{"compound": "wurtzite aluminium nitride", "system": "H-H pair (Hᵢ–Hᵢ), charge -1, spin 1/2, about C3v symmetry, nucleus: Al with 4 N at 1.84 to 1.91 Å, 3.97 Å from the atom with the most spin, mean of 3 alike", "method": "PBEsol on HSE06 geometries", "remark": "this charge is never the stable one; the isotropic part lacks core polarization", "isotropic hyperfine parameter a for ²⁷Al [MHz]": 47.8, "²⁷Al dipolar hyperfine coupling b (A_∥ = a_iso + 2b) [MHz]": 4.10}
{"compound": "amorphous Na₂Si₂O₅ network", "system": "reaction Na-O + H2O → Na-OH + H-O of one molecule with one Na-O bond, one representative site: d(Na–O) = 2.33 Å, attacked Na neighbors 5 O, leaving O neighbors 1 Si + 3 Na, ∠Na–O–X = 94°, 101°, 113° from this bond", "method": "r²SCAN+rVV10", "remark": "a learned potential made the glass; other bonds change too; the attacked bond doesn't fully break", "ΔE_ZPE at the TS (vs. free gas + empty glass) [eV]": 0.09, "ZPE correction to the reaction energy (from the gas-phase molecule and pristine glass) [eV]": 0.12}
{"compound": "cleavage of the Si–O bond of the borosilicate glass model cluster SiF₃-OB(OH)₃⁻ by aqueous H₃PO₄", "system": "associative pathway, 3 additional explicit waters, etchant concentration 1 mol/L", "method": "PBE0-D3(BJ)/SMD//B3LYP-D4", "remark": "this method missed its lab check", "reactant-complex free energy at 25 °C, referenced to the free reactants [kJ mol⁻¹]": -8.8, "first transition-state free energy referenced to the reactants at infinite separation (silicon–oxygen bond formation, 25 °C) [kJ mol⁻¹]": 13.1, "free-energy difference at 25 °C (first intermediate, an adduct, minus separated reactants) [kJ mol⁻¹]": 0.2, "Gibbs free energy of the second transition state (H transfer) relative to the separated reactants at 25 °C [kJ mol⁻¹]": 18.3, "free energy of intermediate 2 (an adduct) with respect to the isolated reactants at 25 °C [kJ mol⁻¹]": 8.3, "free energy of the Si–O bond-forming transition state TS3 relative to the isolated reactants at 25 °C [kJ mol⁻¹]": 20.7}
{"compound": "extra H atom at an interstitial site near the amorphous SiO₂/amorphous InGaZnO₄ interface", "system": "host a-SiO₂, depth from interface 1: 5.7 Å, bonded neighbors: 1 O at q = +1, 1 Si at q = -1", "method": "r²SCAN", "remark": "one site in one model; one charge is only metastable; its depth differs with its charge; the same calculation in HSE06 missed its lab check", "thermodynamic charge-state transition energy (+1/0) measured from the valence band top of amorphous InGaZnO₄ [eV]": 3.73}
{"compound": "wurtzite GaN doped with 33.3% Gd on the cation sites", "system": "(0001) film, equibiaxial strain -1%, one SQS realization, cell contents Ga₃₂Gd₁₆N₄₈", "method": "PBEsol", "remark": "not checked against measurements", "longitudinal acoustic velocity along c (open circuit) [km/s]": 5.79}
{"compound": "Cu5/W(110)", "system": "putative global minimum, unreacted with the surface", "method": "PBEsol", "remark": "the same calculation in r2SCAN+rVV10 missed its lab check", "−E_form per atom of the adsorbed cluster, relative to isolated adatoms (positive = stable) [eV]": 0.24, "detachment energy of one atom to an isolated adatom [eV]": 0.32, "energy per atom above the bulk-metal reference [eV]": -0.04, "average binding energy per atom of the supported cluster, free-atom reference (positive = bound) [eV]": 4.11, "fragmentation energy into adsorbed clusters of 3 and 2 atoms [eV]": 0.48}
{"compound": "CCHCHC(C)C(ads) → CCHCHCC(ads) + C(ads) on Ir(211)", "method": "rev-vdW-DF2", "remark": "this method missed its lab check", "E_TS − E_IS, with the adsorbed reactant as initial state [eV]": 1.57}
{"compound": "wurtzite GaN doped with 16.7% Y on the cation sites", "system": "(0001)-oriented film at +1% epitaxial strain, biaxial, one Ga₄₀Y₈N₄₈ special quasirandom structure, uniform switching through the hexagonal layered (h-BN-type) phase", "method": "r²SCAN+rVV10", "volume per cation site at the transition state [Å3]": 23.87, "c/a ratio at the transition state": 1.510, "calculated E_gap (at the transition state) [eV]": 1.9}
{"compound": "gas-phase reaction SiMe3(vinyl) → SiHMe3 + C2H2", "method": "transition-state theory on ωB97M-V//PBE0-D3(BJ)", "remark": "not checked against measurements", "lg(k∞/s⁻¹) at T = 200 °C": -27.2, "lg(k∞/s⁻¹) at T = 300 °C": -20.1, "lg(k∞/s⁻¹) at T = 400 °C": -15.0}
{"compound": "orthorhombic germanium monoselenide", "system": "N replacing Se (NSe), under the most favourable growth conditions for the dopant, Δμ_N = -1.03 eV and Δμ_Se = -0.45 eV relative to the elemental phases", "method": "r²SCAN+rVV10 with HSE06 band edges", "remark": "not checked against measurements", "formation energy E_f of the defect with charge +1 for a Fermi level at the top of the valence band [eV]": 2.43, "formation energy E_f of the defect with charge -1 for a Fermi level at the top of the valence band [eV]": 2.61, "midgap formation energy [eV]": 1.93}
{"compound": "β-Si₃N₄(101̄0) slab with 1.5 HCl adsorbed per nm² of its initially bare face", "system": "lateral cell area of 1.32 nm²", "method": "r²SCAN+rVV10", "remark": "a rebuilt layer, which a real surface needn't reach; from a provisional projection", "bond-averaged Cl-Si ICOHP for added Cl atoms with Si coordination number 1 [eV]": -7.83, "mean BO(Cl–Si) by ICOBI, added Cl bonded to 1 Si": 0.89}
{"compound": "interstitial H in amorphous In-Zn oxide (In:Zn = 1:5)", "system": "150-atom sample no. 5", "method": "r²SCAN + transition-state theory", "remark": "a learned potential made the glass; not checked against measurements", "isotope ratio of diffusion coefficients D_H/D_D at T = 100 °C": 1.2, "isotope ratio of diffusion coefficients D_H/D_D at T = 200 °C": 1.3, "isotope ratio of diffusion coefficients D_H/D_D at T = 300 °C": 1.3, "isotope ratio of diffusion coefficients D_H/D_D at T = 400 °C": 1.3}
{"compound": "a Si dangling bond (backed by two N and one O) with added F near the interface of Si2N2O on Si(001)", "system": "3.4 Å into the amorphous Si2N2O from interface 2", "method": "r²SCAN", "remark": "one site in one model; the site was built around H, so may be tight; a lower structure may be missing; not checked against measurements", "passivation energy E_pass vs. molecular F₂ (E_F = E_v + E_g/2 of Si, exothermic if negative) [eV]": -4.19, "energy change on passivation by HF, giving off 1/2 H₂, with the Fermi level at the centre of the silicon band gap (negative if energy is released) [eV]": -1.37}
{"compound": "InGaZnO₄ (amorphous, low density, 4.75 g/cm³)", "system": "In atom (neighbours O at 2.04, 2.09 and 2.18 Å; nearest metal Zn at 2.77 Å; 3.41 Å from the defect) with the most spin in its sphere at an O vacancy holding one H (charge 0; as H on metal; the missing O was bonded to 2 In and 1 Ga; nearest metals Ga at 1.7 Å, In at 1.9 Å, Ga at 3.3 Å, In at 3.4 Å and Zn at 3.7 Å)", "method": "HSE06 on r²SCAN geometries", "remark": "a learned potential made the glass; this form is never the stable one in HSE06", "local s spin magnetization inside the PAW sphere [electrons]": 0.235, "p-orbital spin population in the atom's PAW sphere [electrons]": 0.102, "local d spin magnetization in the PAW sphere [electrons]": 0.000}
{"compound": "zincblende gallium(III) phosphide", "system": "Mo replacing Ga (MoGa), charge state +1, 2 unpaired electrons, free-carrier scattering neglected, defect concentration 1 × 10²⁰ cm⁻³", "method": "PBEsol (partly with r²SCAN force constants) + T-matrix and Boltzmann transport", "remark": "the same calculation in r2SCAN missed its lab check on dopants that give free carriers; the defect's scattering is probably a little low; leaves out scattering by the defect's spin or reorientation; from a small supercell, whose images affect the defect strongly", "mean defect-induced phonon scattering rate at 0.5 THz [ns⁻¹]": 0.011, "mean defect-induced phonon scattering rate at 1 THz [ns⁻¹]": 0.21, "mean defect-induced phonon scattering rate at 1.5 THz [ns⁻¹]": 1.5, "mean defect-induced phonon scattering rate at 2 THz [ns⁻¹]": 8.6, "mean defect-induced phonon scattering rate at 3 THz [ns⁻¹]": 42}
{"compound": "indium at the Σ3 (111)[11̄0] symmetric tilt grain boundary in fcc copper", "system": "substitutional at a Cu site 2.1 Å from the GB plane, one solute per 0.66 nm²", "method": "r²SCAN", "remark": "this method missed its lab check", "E_seg vs. substitutional solute in bulk Cu (E_seg < 0: segregation favored) [eV]": 0.03}